{"compound": "CHCC adsorbed on the Ru (10-15) facet", "method": "rev-vdW-DF2", "remark": "this method missed its lab check", "formation energy referenced to gas-phase CH4 and H2 [eV]": 2.91}